Calculated properties

a free-standing (101) film of 6 cation layers cut from tetragonal (P42/nmc) ZrO2, indexed on a 3.6 × 3.6 × 5.2 Å cell, with 2 H2O taken up on each face, doped with 2 La for Zr and 1 O vacancy per 45 Å² cell, dopants in the second cation layer
functional: one-shot HSE06 on r2SCAN+rVV10 orbitals and geometries
remark: not checked against measurements; includes a lasting rearrangement of the host
solution energy (taking up hexagonal La2O3 and giving off monoclinic ZrO2): -0.241 eV per La

2H-aluminum nitride, $\mathrm{Zn_{Al}}$-$\mathrm{Y_{Al}}$ pair, energetically preferred configuration in each charge state
functional: hybrid DFT (HSE06)
remark: its two charges lie on unlike sites or axes; not checked against measurements
transition level above the valence band top at a hydrostatic volume change of -1.5% (0/-1): 1.075 eV
transition level above the valence band top at a hydrostatic volume change of +1.5% (0/-1): 1.038 eV
transition level above the valence band top at -2% biaxial strain in the (001) plane (0/-1): 1.197 eV
transition level above the valence band top at +2% biaxial strain in the (001) plane (0/-1): 0.934 eV
transition level above the valence band top at -1% strain under uniaxial stress along [100] in the most favourable orientation (0/-1): 1.087 eV
transition level above the valence band top at +1% strain under uniaxial stress along [100] in the most favourable orientation (0/-1): 1.033 eV

hexagonal germanium oxide, $\mathrm{P_{Ge}}$-$\mathrm{Hf_{Ge}}$ pair, q = +1, point group C1
functional: HSE06 at r2SCAN's lattice
mean distance from P to 4 O neighbours (for the defect's P): 1.534 Å

the reaction TaF5* → TaF4* + F* on Al-terminated Al3Ta(110) precovered with 17.9 Ta per nm², 1.4 nm² cell
functional: r2SCAN+rVV10//rev-vdW-DF2
remark: the same calculation in rev-vdW-DF2 missed its lab check on clean surfaces' barriers
energy of the transition state relative to the gas-phase reactant: -5.21 eV
energy of the transition state less that on the clean surface, both relative to the gas: -2.78 eV

monoclinic HfO2 (P21/c), Sc on Hf's site next to W on Hf's site, charge +2, spin 1/2, about C1 symmetry, nucleus: O with 3 Hf at 2.03 to 2.16 Å, 2.75 Å from the atom with the most spin
functional: r2SCAN on HSE06 geometries
quadrupole coupling eQVzz/h of ¹⁷O: -1.54 MHz
net spin on the atom (in its Voronoi cell): 0.081 electrons

zirconium mononitride (Fm$\bar{3}$m), $\mathrm{Ar_{i}}$, lowest-energy site, kick-out configuration: Ar on N site with the N atom ejected, Ar coordinated by 4 N and 6 Zr, host N off lattice sites
functional: DFT (r2SCAN)
remark: rough, from a coarse k-mesh
relaxation volume: 24.9 Å³

hexafluoroacetylacetone (enol) adsorbed on Si(110), with one H on each top Si atom, coverage 0.80 per nm², reacted: C5H3O2F6 (with H from the surface, on Si)
functional: rev-vdW-DF2//r2SCAN+rVV10
remark: not checked against measurements; other products may be lower
reactive adsorption energy from the gas (negative if exothermic): -1.33 eV

gas-phase protolysis Cu(P(CH3)3)Cp + N2H4 → Cu(P(CH3)3)(NH2NH) + CpH
functional: r2SCAN-D4//ωB97X-D3(BJ)
remark: the same calculation in ωB97M-V missed its lab check on transition metals' reaction enthalpies
reaction enthalpy at 298 K: 114.4 kJ/mol

GaAs(110) with full OH coverage of the surface Ga sites and full H coverage of the surface As sites (one per site), reaction O-H* + InMe3 → O-InMe2* + CH4 (first ligand exchange), 1.35 nm² supercell
functional: transition-state theory on HSE06-D3(BJ)//r2SCAN+rVV10
remark: r2SCAN+rVV10 missed its lab check on barriers
log10 of the rate of crossing the barrier in s⁻¹ (from the gas at 1 Torr, per free site, 100 °C): 3.4
log10 of the rate of crossing the barrier in s⁻¹ (from the gas at 1 Torr, per free site, 200 °C): 2.4
log10 of the rate of crossing the barrier in s⁻¹ (from the gas at 1 Torr, per free site, 300 °C): 1.7
log10 of the rate of crossing the barrier in s⁻¹ (from the gas at 1 Torr, per free site, 400 °C): 1.3
log10 of the rate constant of crossing the barrier in s⁻¹ (from the adsorbed state, 100 °C): 3.5
log10 of the rate constant of crossing the barrier in s⁻¹ (from the adsorbed state, 200 °C): 5.5

SiH$_{2}$Cl$_{2}$* dissociation to SiH$_{2}$Cl* + Cl* over F-precovered (15.4 nm⁻²), Si-terminated C54-TiSi$_{2}$(111), supercell area of 1.36 nm²
functional: harmonic transition-state theory on optB88-vdW//rev-vdW-DF2
remark: the same calculation in rev-vdW-DF2 missed its lab check on clean surfaces' barriers; the layer has a lower arrangement that the search missed; the surface itself rearranges; counts from the reactant's rearranged layer; may include a further rebuilding of the surface
log10 of the reaction probability per collision from the gas (300 °C, if the layer doesn't block it): -15.0

rutile SnO2 (P42/mnm), Ni on Sn's site, charge -1, spin 3/2, about D2h symmetry, nucleus: O with 3 Sn at 2.06 to 2.07 Å, 4.65 Å from the atom with the most spin, mean of 2 alike
functional: hybrid DFT (HSE06)
remark: the ground state is unsure
net p spin on the atom (in its PAW sphere): 0.007 electrons

normal spinel magnesium aluminum oxide, $\mathrm{Au_{i}}$
functional: DFT (r2SCAN)
remark: the spin is unsure; a lower state may be missing
unpaired electrons (charge +5): 0.0
unpaired electrons (charge +4): 1
unpaired electrons (charge +3): 0.0
unpaired electrons (charge +2): 1
unpaired electrons (charge +1): 0.0
unpaired electrons (charge -1): 0.0

bilayer of α-In2Se3-type Al2Te3 (fourfold side down) on α-In2Se3-type Al2Te3 (fourfold side up) with its upper layer shifted 7/12 of the cell's long diagonal from AcBbA AcCbA stacking, sites lettered from the bottom, anions in capitals, AcBbA BaAcB is at 1/3
functional: r2SCAN+rVV10
remark: not checked against measurements
energy relative to AcBbA BaAcB stacking: 7.90 meV per unit cell
interlayer spacing between the facing atomic planes: 3.637 Å

GeO$_{2}$/Ge(001), Ge atom (bonded to 3 O at 1.86 to 1.92 Å; 0.0 Å from the defect's centre; 3.4 Å into the amorphous GeO2 from the interface) at a Ge dangling bond (backed by three O) (charge -1; 3.4 Å into the amorphous GeO2 from the interface) in a stack
functional: HSE06 ΔSCF
remark: atoms' shifts narrowly missed their lab check; one small model of the interface
core-level Ge 2p binding-energy shift (relative to the same atom without the defect): -2.43 eV

gaseous 1,3,5-C6H3F3, name: 1,3,5-trifluorobenzene
functional: binary-encounter-Bethe (BEB) theory on G0W0 levels//ωB97X-D3(BJ)
remark: not checked against measurements
electron-impact ionization rate coefficient (Maxwellian electrons, kT = 2 eV): 2.5e-16 m³/s
electron-impact ionization rate coefficient (Maxwellian electrons, kT = 3 eV): 2.1e-15 m³/s
electron-impact ionization rate coefficient (Maxwellian electrons, kT = 5 eV): 1.4e-14 m³/s
electron-impact ionization rate coefficient (Maxwellian electrons, kT = 10 eV): 8.2e-14 m³/s

hydrogenated a-SiC containing 42 atom % H (Si$_{40}$C$_{44}$H$_{60}$ supercell), reaction Si-CH3 + H2S → Si-SH + CH4 of one molecule with one Si-CH3 bond, one representative site: d(Si–C) = 1.88 Å, attacked Si neighbors 4 C, leaving C neighbors 3 H + 1 Si, ∠Si–C–X = 106°, 108°, 120° from this bond
functional: r2SCAN on r2SCAN+rVV10 geometries
remark: not checked against measurements; the glass is a bond-switching model
energy of the molecule beside the bond before it reacts (relative to the free gas and the empty glass): 0.83 eV

a-InGaZnO (In:Ga:Zn = 1:2:1), In atom (bonded to 5 O; 2.73 Å from the defect) at an O vacancy holding two H (charge +2; as one H on metal and a hydroxyl; the missing O was bonded to 2 In, 1 Ga and 1 Zn; nearest metals Zn at 2.0 Å, In at 2.2 Å, In at 2.3 Å, Ga at 2.5 Å and In at 3.4 Å)
functional: DFT (r2SCAN)
remark: not checked against measurements; a learned potential made the glass; without the cell's charged background, about 0.2 eV higher per unit of positive charge; with the core hole its sign may differ
initial-state In 1s binding-energy shift (relative to its element's mean in the defect-free film): 0.68 eV
initial-state In 1s binding-energy shift (relative to the same atom without the defect): 0.54 eV

amorphous SiO$_{2}$ with Si-CH$_{3}$ at a density of 4.1 nm⁻², one impact of a neutral 25 eV H atom, normal incidence, aimed 0.1 Å from the highest Si atom, on a line passing 1.28 Å from H 1.7 Å above the top and 1.40 Å from C 0.8 Å above the top, slab at 0 K, depth measured below the host's highest atom, negative above it
functional: r2SCAN molecular dynamics
remark: the pseudopotentials make the closest collision's repulsion too low; one trajectory, not a mean; a learned potential made the glass
kinetic energy of the projectile (at 5.8 fs): 12.40 eV
kinetic energy of the projectile (at 6.4 fs): 0.82 eV
kinetic energy of the projectile (at 7.5 fs): 17.67 eV
kinetic energy of the projectile (at 8.5 fs): 21.06 eV
kinetic energy of the projectile (at 10.5 fs): 22.07 eV
kinetic energy of the projectile (at 11.5 fs): 22.09 eV

corundum (aluminium oxide), $\mathrm{Ge_{Al}}$-$\mathrm{F_{O}}$ pair, charge -1, spin 1/2, about C1 symmetry, nucleus: O with 3 Al at 1.77 to 1.87 Å, 2.72 Å from the atom with the most spin
functional: r2SCAN on HSE06 geometries
remark: this charge is never the stable one
quadrupole coupling eQVzz/h of ¹⁷O: 3.30 MHz
net spin on the atom (in its Voronoi cell): 0.046 electrons

H-covered 3C-SiC(001) 2×1 surface, reaction AlCH3(g) + H* → AlH(CH3)* (insertion in a surface bond) at a surface Si atom, 1.52 nm² supercell
functional: transition-state theory on HSE06-D3(BJ)//r2SCAN+rVV10
remark: not checked against measurements
log10 of the rate of crossing the barrier in s⁻¹ (from the gas at 1 Torr, per free site, 1100 °C): 1.9
log10 of the rate of crossing the barrier in s⁻¹ (from the gas at 1 Torr, per free site, 1350 °C): 2.1
log10 of the rate of crossing the barrier in s⁻¹ (from the gas at 1 Torr, per free site, 1600 °C): 2.3
log10 of the rate constant of crossing the barrier in s⁻¹ (from the adsorbed state, 1100 °C): 9.7
log10 of the rate constant of crossing the barrier in s⁻¹ (from the adsorbed state, 1350 °C): 10.2
log10 of the rate constant of crossing the barrier in s⁻¹ (from the adsorbed state, 1600 °C): 10.5

gas-phase abstraction pathway from AlH(CH$_{3}$)$_{2}$ + Br to AlH(CH$_{2}$)(CH$_{3}$) + HBr
functional: CCSD(T)//ωB97X-D3(BJ)
remark: the same calculation in ωB97M-V missed its lab check on activation energies; the saddle lies below the separated products; its basis overbinds saddles with such heavy atoms, so the barrier is probably too low
activation enthalpy at 298 K (from separated reactants, doublet path): 24.9 kJ/mol

silicon carbodiimide nitride (Aea2), $\mathrm{Na_{Si}}$
functional: DD-RSH-CAM
emission width at 300 K (electron capture at charge -2): 0.86 eV

Si0.5Ge0.5(100), with OH on each dimer's Si and H on its Ge, on alternate sides of the row, etch step (*GeH)(*Si)2Si(OH) + HF(g) → (*Si)2SiF(OH) + *GeH2 (HF breaking the Si-Ge dimer bond), at a site where one Si atom starts bonded to O at 1.66, Si at 2.35, Si at 2.37, Ge at 2.47 Å, 1.22 nm² cell
functional: RPBE//r2SCAN+rVV10
remark: not checked against measurements; one random arrangement of the alloy
adsorption energy before reaction (negative if bound): -0.31 eV
reaction energy (from the separated reactants to the product): -0.90 eV

A-lanthanum(III) oxide, $\mathrm{O_{i}}$-$\mathrm{Hf_{La}}$ pair, energetically preferred configuration in each charge state
functional: hybrid DFT (HSE06)
remark: not checked against measurements
lowest principal value of the elastic dipole (positive if it expands the crystal) (charge +1, Fermi level at the valence band top): -3.6 eV
middle principal value of the elastic dipole (positive if it expands the crystal) (charge +1, Fermi level at the valence band top): -1.2 eV
highest principal value of the elastic dipole (positive if it expands the crystal) (charge +1, Fermi level at the valence band top): 8.7 eV